Calculated properties

| Formula | Case | Method | Remark | log₁₀ of the net reaction rate per surface site (s⁻¹) at 150 °C, side reactions ignored | log₁₀ of the net reaction rate per surface site (s⁻¹) at 250 °C, side reactions ignored | log₁₀ of the net reaction rate per surface site (s⁻¹) at 350 °C, side reactions ignored |
|---|---|---|---|---|---|---|
| amorphous SiO₂ with 4.1 OH/nm² | reaction Mo(CO)6 → Mo(CO)5* + CO at a full inhibitor layer of acetic acid (bound by AcOH + OH* → C2H3O2* + H2O; 3.4 per nm²), 1.45 nm² surface unit cell, gas-phase pressure of 10 Pa | transition-state theory on rev-vdW-DF2//r2SCAN+rVV10 | not checked against measurements; one patch of a glass that a learned potential made; the slab has a lower form; with estimated vibrations | -12.4 | -10.1 | -8.4 |